First-principles data

According to DFT (r2SCAN), AuAg2Cs3Cl6 in C2/m (remark: without LO-TO splitting) has a highest zone-center phonon frequency of 337 cm-1. At the DFT (r2SCAN) level, WZrN in P31m (constrained to the TiWN lattice) shows a calculated band gap of 0.00 eV. According to WC, Al8CoFeTi2 in I4/mmm (constrained to the Mn2FeCoAl8 lattice) has a net magnetic moment of 0.06 μB/atom. According to hybrid DFT (HSE06), CsCl-type RuTi has a density of states within about 0.4 eV of the Fermi level of 0.153 states/eV per atom. According to DFT (r2SCAN), Al5In2P3As4 in R3m (-4.5% axial strain along [0001] at fixed cross-section) has an energy relative to the unstrained cell of 23.18 meV/atom and a uniaxial stress, positive in tension of -7.209 GPa. At the SCAN level, AgLi3Pd2Y6 in I4mm shows a density of states within about 0.4 eV of the Fermi level of 0.788 states/eV per atom. At the MACE-MPA-0 (machine-learned potential) level, Ca2BaP2 in P-3m1 (+3% strain applied along the [11-20] axis) shows a volume of 30.9 Å³/atom. At the HSEsol level, Zn3AuIr2 in P4/mmm shows a calculated band gap of 0.00 eV. At the DFT (LDA) level, Pb2Sn3Si3 in Amm2 (at p = 2 GPa) (remark: without LO-TO splitting) shows a highest zone-center phonon frequency of 418 cm-1. According to DFT (LDA), YNiAuZn in R3m (+2.25% biaxial strain in the (0001) plane) has a lowest optical phonon at the zone centre (negative if imaginary) of 95.84 cm⁻¹. According to DFT (PBEsol), Al3InSc2N6 in P-3m1 (biaxially strained by -0.8% in the (0001) plane) (remark: without LO-TO splitting) has a highest zone-center phonon frequency of 745 cm-1. At the DFT (r2SCAN) level, WMgO4 in Cmcm shows a hole mass (harmonic mean over directions) of 1.423 m_e.